Al2BAs3 (P3m1), +1% uniaxial strain along [0001], other dimensions held by HSE06 → calculated band gap 1.20 eV
alpha-WO3 (#130) by HSE06 → calculated band gap 2.03 eV; vs experiment: WO3 (phase not stated): band gap 2.7 eV (indirect, approximate)